First-principles data

A neutral Ge vacancy (next to 1 Ge and 3 Si) in Ge2Si (space group Cm) (30-atom cell, Ge-rich) was studied in r2SCAN (remark: doubtful: it includes the strain energy of another functional's geometry), where its formation enthalpy equals 4.0 eV.
Within PBE, the wolframite-type NbInO4 (001) surface (10.4 Å thick film) is found to have an average distance from each atom to its closest neighbor of 1.946 angstrom, a vertical distance between the film's topmost and bottommost nuclei of 9.541 angstrom and a minimum distance between any two atoms of 1.815 angstrom.